Simulation summary

amorphous In-Ga oxide (In:Ga = 1:1), In atom (bonded to 6 O; 2.74 Å from the defect) at interstitial H (charge +1; as a hydroxyl; nearest metals Ga at 2.4 Å, Ga at 2.5 Å, In at 2.6 Å, In at 2.6 Å and In at 2.7 Å) by HSE06 on r2SCAN geometries (remark: such values missed their lab check, which had only other elements; a learned potential made the glass) -> ¹¹⁵In quadrupolar coupling constant C_Q -282 MHz
amorphous multicomponent oxide with In, Ga and Zn cations in a mole ratio of 1:4:1, In atom (bonded to 6 O; 3.55 Å from the defect) at an O vacancy holding one H (charge -1; as H on metal; the missing O was bonded to 1 In and 2 Ga; nearest metals Ga at 1.8 Å, Ga at 2.0 Å, In at 2.5 Å, Zn at 3.3 Å and Ga at 3.4 Å) by r2SCAN (remark: such values missed their lab check, which had only other elements; a learned potential made the glass; it may ionize in a larger cell; metals trap two of the electrons, and in HSE06 such forms are almost never as stable as charge +1) -> ¹¹⁵In quadrupolar coupling constant C_Q 135 MHz, electric-field-gradient (EFG) asymmetry η 0.32